{"formula": "CoAg", "sg": "P3m1", "case": "-1% biaxial strain in the (0001) plane", "xc": "SevenNet-l3i5 (machine-learned potential)", "atomic volume [Å3/atom]": 14.2}
{"formula": "WVS2Se2", "sg": "P-6m2, #187", "case": "+2% uniaxial strain along [1-100], other dimensions held", "xc": "DFT-LDA", "magnetic moment per atom [Bohr magnetons per atom]": 0.00}
{"formula": "rhombohedral double perovskite Ba2LaIrO6", "case": "-1.2% biaxial strain in the (0001) plane", "xc": "GGA-PBE", "DOS near EF (about ±0.2 eV) [states/eV per atom]": 0.359, "DOS spin polarization near EF [%]": -96.15, "largest atomic spin magnetic moment [μB]": 0.865, "strain-induced change in total energy [meV per atom]": 2.166, "mean in-plane stress (negative in compression) [GPa]": -1.691}
{"formula": "K3TaO8", "sg": "I-42m", "case": "-0.8% biaxial strain in the (001) plane", "xc": "GGA-PBEsol", "electron band mass [m_0]": 1.51}
{"formula": "strontium hafnate (SrHfO3)", "sg": "Pm-3m, #221", "case": "at 20 GPa", "xc": "rev-vdW-DF2", "electron band mass [m_0]": 0.43}
{"formula": "FePtPdNi", "sg": "Pmmm", "case": "+2% uniaxial strain along [010]", "xc": "GGA-PBEsol", "unit-cell edge length a [Å]": 3.597, "b [Å]": 3.872, "c-axis lattice parameter [Å]": 3.788, "ρ [g/cm³]": 13.09, "nearest-neighbor distance averaged over all atoms [Å]": 2.612, "distance from platinum to the closest atom in its first coordination shell [Å]": 2.612}
{"formula": "Pb5C3Ge2", "sg": "Imm2, #44", "xc": "GGA-PBE", "E_f [eV atom⁻¹]": 1.04}
{"formula": "Cu6ZnGe", "sg": "P-6m2, #187", "case": "-1.6% biaxial strain in the (0001) plane", "xc": "GGA-PBEsol", "unit-cell edge length a [Å]": 5.075, "c-axis lattice parameter [Å]": 4.238, "ρ [g/cm³]": 9.122, "nearest-neighbor distance averaged over all atoms [Å]": 2.525, "distance from germanium to the closest atom in its first coordination shell [Å]": 2.538, "d_max from Ge to its first coordination shell [Å]": 2.585}
{"formula": "ordered Ge0.125Si0.875C", "sg": "P3m1, #156", "xc": "MACE-MPA-0 (machine-learned potential)", "shear modulus (VRH average) [GPa]": 153.9, "VRH Young's modulus [GPa]": 371.2, "elastic stiffness coefficient c11 [GPa]": 438.4, "elastic stiffness coefficient c12 [GPa]": 130.6, "elastic stiffness coefficient c13 [GPa]": 59.01, "elastic stiffness coefficient c33 [GPa]": 518.6}
{"formula": "Pt8Bi2Te", "sg": "P4/mmm, #123", "case": "at 1.5 GPa", "xc": "LDA (VWN)", "DOS near EF (about ±0.4 eV) [states/eV per atom]": 0.429}
{"formula": "L10 PtZn", "case": "-0.5% biaxial strain in the (001) plane", "xc": "WC", "calculated band gap Eg [eV]": 0.00}
{"formula": "19H-silicon carbide", "sg": "P3m1, #156", "xc": "r²SCAN", "calculated direct band gap [eV]": 3.553, "measured": "SiC (3C, F-43m): smallest direct gap = 6.0 eV (298 K)"}